Calculated properties

monoclinic ZrO$_2$ [P2$_1$/c], ruthenium dopant on a zirconium site, charge 0, spin 1, about C1 symmetry, nucleus: Ru with 6 O at 1.89 to 2.17 Å, part of the defect and with the most spin
functional: HSE06
remark: transition-metal guests' couplings missed their lab check; the orbital term is left out, and may be large
¹⁰¹Ru A-tensor principal component (smallest in magnitude): 34.1 MHz
principal ¹⁰¹Ru hyperfine coupling constant (intermediate in magnitude): 90.1 MHz
principal ¹⁰¹Ru hyperfine coupling constant (largest in magnitude): 98.9 MHz
A$_{iso}$,cp(¹⁰¹Ru): 21.9 MHz